First-principles data

compound & symmetry & system & method & calculated energy gap [eV] \\
\hline
Hf₂TiSnSe₈ & C2/m & - & r2SCAN+D3(BJ) & 0.0 \\
ZrNb₂N₃ & R32 & - & DFT (r2SCAN) & 0.0 \\
Y2CuAgSe4 & Cm & - & hybrid DFT (HSE06) & 2.3 \\
Nb₆Cu₃Ag & Amm2 & -0.75% biaxial strain in the (010) plane & BLYP & 0.0 \\